Computed values

## H6CdI2C2N2O2 (P-1), neutral Ar interstitial, 30-atom cell, from the pure elements
DFT-LDA results
remark: doubtful: it includes the strain energy of another functional's geometry
formation energy: 0.46 eV

## Cu6O8Sn (Fm-3m, #225), Cu_i^0, vs. pure elements, 30 atoms/cell
r²SCAN results
formation energy: 2.03 eV

## Pb7S3Se4 (Cm, #8), Pb_i^0, vs. pure elements, 42 atoms/cell
LAK results
remark: doubtful: it includes the strain energy of another functional's geometry
formation energy: 3.74 eV

## S5Se3Sn3Ti (P1, #1), v_S^0 (site 5 of 5), vs. pure elements, 24 atoms/cell
SevenNet-l3i5 (machine-learned potential) results
remark: doubtful: it includes the strain energy of another functional's geometry
formation energy: 1.01 eV

## AgMg3Pt12 (P4/mmm, #123), v_Pt^0 (site 2 of 5), vs. pure elements, 32 atoms/cell
PET-OMAD-S (machine-learned potential) results
formation energy: 1.43 eV

## CaP3Rh4 (P4/mmm, #123), v_P^0 (8-fold site), vs. pure elements, 32 atoms/cell
r²SCAN results
formation energy: 3.24 eV

## Ge9Sn (Imm2, #44), v_Ge^0 (site 5 of 5), Ge-rich limit, 30-atom supercell
SevenNet-0 (machine-learned potential) results
formation energy: 1.12 eV

## B2CrO6Zn (R-3, #148), Zn_Cr^0, vs. pure elements, 40 atoms/cell
HSE results
remark: doubtful: it includes the strain energy of another functional's geometry
formation energy: 5.79 eV